DFT results

Calculations on Rh on Hf's site in HfZrO4 [Cmmm] (with the pure elements as reservoirs) with rev-vdW-DF2 with HSE06 band edges (remark: not checked against measurements) yield a midgap formation energy of 8.54 eV and a defect charge state q (EF at midgap) of -1 e.
With DD-r2SCAN, we obtain for a titanium atom occupying a silicon lattice site complexed with hydrogen at an interstitial site in beta-trisilicon tetranitride [P63/m, no. 176] (M_tot = 0 μ_B at q = +1, M_tot = 1 μ_B at q = 0, metastable state at q = 0) (remark: such values missed their lab check) a PL FWHM (0 K, electron capture, initial charge +1) of 0.62 eV and an emission bandwidth at 0 K for hole capture by a center of charge 0 of 0.62 eV.
Calculations on an O atom (neighbours Zn at 1.99 Å (which has 4 O), In at 2.14 Å (6 O), In at 2.23 Å (6 O), In at 2.25 Å (5 O)) in amorphous indium gallium zinc oxide with an atomic ratio of In:Ga:Zn = 3:1:2 (defect-free quenched configuration #5, spectral broadening 1 eV, measured ZnO peak used as the energy calibration standard) with r2SCAN with a full core hole (remark: not checked against measurements; a learned potential made the glass) yield an O K-edge σ_abs at peak 1 of 3 of 1.11 Mb, a maximum cross-section σ_max of O K-edge absorption peak 2 of 3 of 0.99 Mb and an O K-edge absorption cross section at the 3rd of 3 peaks of 0.41 Mb.
Calculations on an O atom (bonded to 1 In and 2 Zn; to 1 In and 3 Zn without the defect; 3.28 Å from the defect) at interstitial H (charge -1; as H on metal; nearest metals Zn at 1.7 Å, In at 1.9 Å, Zn at 2.9 Å, Zn at 3.4 Å and Ga at 3.5 Å) in amorphous indium gallium zinc oxide with an atomic ratio of In:Ga:Zn = 2:1:3 with HSE06 on r2SCAN geometries (remark: such values missed their lab check; a learned potential made the glass; usually not the lowest form at this charge; includes a lasting rearrangement of the glass) yield a ¹⁷O quadrupole coupling C_Q (eQV_zz/h) of 3.71 MHz.